We ran LDA on fcc calcium metal (+3% uniaxial strain along [111]) and found that its ρ_0λ within the basal plane is 13.92 10⁻¹⁶ Ω m², its (ρλ)_c is 16.39 10⁻¹⁶ Ω m², its E_strain is 3.240 meV atom⁻¹ and its uniaxial tensile stress (negative in compression) is 1.063 GPa.